Calculated properties

| crystal | symmetry | case | method | result |
|---|---|---|---|---|
| Hf2Sn | I4/mmm | - | HSE | elastic stiffness constant C13 77.90 GPa; elastic stiffness constant C33 195.3 GPa; elastic stiffness constant C44 95.09 GPa; Hill-averaged Poisson ratio 0.283 |
| Ba5In | No. 123 | -2.4% biaxial strain parallel to (100) | HSE12 | DOS near EF (about ±0.2 eV) 1.056 states/eV per atom; elastic strain energy 5.643 meV atom⁻¹; average in-plane stress (tensile positive) -0.608 GPa |